DFT results

SrCu2GeSb2 (P-3m1); optB88-vdW; near-Fermi-level density of states (DOS, window half-width ≈ 0.2 eV) 0.121 states/eV per atom
VFe2 (I4/mmm); DFT (LDA); near-Fermi-level density of states (DOS, window half-width ≈ 0.2 eV) 0.841 states/eV per atom; mean Fermi velocity ⟨v_F⟩ 2.987 10⁵ m/s; spin polarisation near the Fermi level -0.97 %; max. atomic spin moment m_s 1.687 μ_B
HfNbAg (I4mm), on the lattice of HfZrAg; DFT-HSE06; near-Fermi-level density of states (DOS, window half-width ≈ 0.2 eV) 1.054 states/eV per atom; mean Fermi velocity ⟨v_F⟩ 3.913 10⁵ m/s
rock-salt scandium monoselenide (#225); DFT-r2SCAN; near-Fermi-level density of states (DOS, window half-width ≈ 0.2 eV) 0.612 states/eV per atom; mean Fermi velocity ⟨v_F⟩ 6.585 10⁵ m/s
monoclinic AlCu4Li (#12); vdW-DF2; near-Fermi-level density of states (DOS, window half-width ≈ 0.2 eV) 0.302 states/eV per atom
tetragonal Co4Pd3Pt (#139); PBEsol+SOC; near-Fermi-level density of states (DOS, window half-width ≈ 0.2 eV) 1.183 states/eV per atom; max. atomic spin moment m_s 1.840 μ_B; magnitude of the largest atomic orbital magnetic moment 0.105 μ_B
Pd3TeSSe4 (P3m1), +1% biaxial strain in the (0001) plane; rev-vdW-DF2; near-Fermi-level density of states (DOS, window half-width ≈ 0.2 eV) 0.449 states/eV per atom; E_strain 1.618 meV atom⁻¹; mean in-plane stress σ_∥ (positive = tensile) 1.266 GPa
hexagonal Al2Hf6Pt (#189), +1.6% uniaxial strain along [1-100]; DFT (LDA); near-Fermi-level density of states (DOS, window half-width ≈ 0.2 eV) 0.904 states/eV per atom
Mn2MoS2Se4 (P3m1); DFT-r2SCAN; near-Fermi-level density of states (DOS, window half-width ≈ 0.2 eV) 0.217 states/eV per atom; spin polarisation near the Fermi level 96.97 %; max. atomic spin moment m_s 3.414 μ_B
Al2GaP2As (I4mm), +1.5% biaxial strain in the (110) plane; DFT-r2SCAN; near-Fermi-level density of states (DOS, window half-width ≈ 0.2 eV) 0.395 states/eV per atom; E_strain 4.354 meV atom⁻¹; mean in-plane stress σ_∥ (positive = tensile) 2.687 GPa
tetragonal PtRhScSn (#119); WC (remark: doubtful: the average over energy may be far from the value at the Fermi level itself, and can even change the other way); near-Fermi-level density of states (DOS, window half-width ≈ 0.2 eV) 0.445 states/eV per atom
monoclinic Cu2GeHgSeTe3 (#8), +1.2% biaxial strain in the (001) plane; WC; near-Fermi-level density of states (DOS, window half-width ≈ 0.2 eV) 0.065 states/eV per atom